First-principles data

cubic InP in F-43m, no. 216, vacancy–carbon complex (VP–CP), charge +1, spin 1/2, about Cs symmetry, nucleus: In with 4 P at 2.55 to 2.59 Å, 4.11 Å from the atom with the most spin, mean of 2 alike; PBEsol on HSE06 geometries (remark: this charge is never the stable one; the isotropic part lacks core polarization); isotropic ¹¹⁵In hyperfine coupling a: 56.5 MHz; axial ¹¹⁵In hyperfine coupling b (A∥ = a + 2b): 3.30 MHz
bixbyite In2O3, nitrogen–magnesium complex (NO–MgIn), charge +2, spin 1, on the In site with 6 O at a mean 2.19 Å, about C1 symmetry, nucleus: In with 5 O at 2.07 to 2.19 Å, 3.07 Å from the atom with the most spin; r2SCAN on HSE06 geometries (remark: the isotropic part lacks core polarization); isotropic ¹¹⁵In hyperfine coupling a: -7.79 MHz; axial ¹¹⁵In hyperfine coupling b (A∥ = a + 2b): 0.59 MHz